According to r2SCAN+rVV10, HfZrSiGeO8 in #82 (remark: doubtful: it includes the strain energy of another functional's geometry) has an excess enthalpy over a mechanical mixture of I-4 HfZrGe2O8 and I-4 HfZrSi2O8 of 4.897 meV/atom.